Simulation summary

compound & space group & case & theory & remark & result \\
\hline
SnIn(11$\bar{2}$0) surface & P$\bar{6}$m2, No. 187 & d$_{slab}$ = 9.7 Å & DFT-r2SCAN & doubtful & DOS within ~0.2 eV of E$_{F}$ 0.562 states/eV per atom \\
MgCd2S3 & P-3m1 & (10-10) surface, 13.1 Å film & DFT-r2SCAN & - & VBM depth below vacuum 6.5 eV \\